DFT results

crystal; case; method; remark; anharmonic vibrational frequency in the Morse approximation [cm-1]
a-InGaZnO4 surface at a coverage of 6.9 OH/nm²; band of the O-H stretch of hydrogen-bonded OH bonded to In and Zn (one mode per cell) at the reacting site before the step O-H* + AlMe3 → O-AlMe2* + CH4, in-plane cell area of 1.2 nm²; r2SCAN+rVV10; "such values missed their lab check in r2SCAN+rVV10; one small patch, and a learned potential made the glass; rough for a hydrogen-bonded group"; 3484
β-Si3N4(0001) with surface densities of 6.0 nm⁻² for NH2 and 6.0 nm⁻² for NH; band of the antisymmetric N-H stretch of weakly hydrogen-bonded NH2 bonded to Si (3 modes per cell) at the reacting site before the step N-H* + Ru(EtCp)(dmpd) → N-Ru(EtCp)* + Hdmpd (dmpd = 2,4-dimethylpentadienyl), in-plane cell area of 1.5 nm²; r2SCAN+rVV10; "such values missed their lab check in r2SCAN+rVV10; rough for a hydrogen-bonded group"; 3441
a-SiO2 surface at a coverage of 4.1 OH/nm²; "band of the O-H stretch of hydrogen-bonded OH bonded to Si (the lower in wavenumber of 2 such; one mode per cell) at the reacting site after the step O-H* + O-Hf(OH)3* → (O)2Hf(OH)2* + H2O (earlier: HfCl4 binds at O-H and loses Cl as HCl, then H2O replaces the grafted group's Cl with OH, releasing HCl (three times)), in-plane cell area of 1.5 nm²"; r2SCAN+rVV10; "such values missed their lab check in r2SCAN+rVV10; one small patch, and a learned potential made the glass; the product may have lower forms; rough for a hydrogen-bonded group"; 2959
aminated monoclinic HfO2(001) with surface densities of 3.8 bridging NH2/nm² and 3.8 bridging OH/nm²; "band of the O-H stretch of hydrogen-bonded OH bonded to two Hf (the higher in wavenumber of 2 such; one mode per cell) at the reacting site after the step N-H* + HfCl4 → N-HfCl3* + HCl, in-plane cell area of 1.1 nm²"; r2SCAN+rVV10; "such values missed their lab check in r2SCAN+rVV10; the product may have lower forms; rough for a hydrogen-bonded group"; 2596
hydroxylated α-Al2O3(0001) with a bridging OH density of 15.3 nm⁻²; band of the O-H stretch of weakly hydrogen-bonded OH bonded to two Al and Mo (one mode per cell) at the reacting site before the step O-H* + (O)2MoF4* → (O)3MoF3* + HF (earlier: MoF6 binds at O-H and loses F as HF, then the grafted group loses F as HF to another O-H), in-plane cell area of 1.4 nm²; r2SCAN+rVV10; "such values missed their lab check in r2SCAN+rVV10; rough for a hydrogen-bonded group"; 3574